Q: What does DFT-r2SCAN give for RhCu2 in No. 71?
A: The mean atomic volume is 12.4 Å^3/atom.